First-principles data

Formula  Symmetry  System  Functional  Remark  Result
ZrCo2Sb2  P-3m1  at 3 GPa  vdW-DF3-opt2  -  density of electronic states g(E) within roughly 0.2 eV on either side of the Fermi level 0.772 states/eV per atom
MoFeIr$_{2}$  Pmmm, no. 47  -  TM  not the ground state  density of electronic states g(E) within roughly 0.2 eV on either side of the Fermi level 0.712 states/eV per atom; mean carrier speed at the Fermi energy 4.391 10⁵ m/s; spin polarization near the Fermi level -4.17 %; highest spin magnetic moment among all atomic sites 2.537 μ_B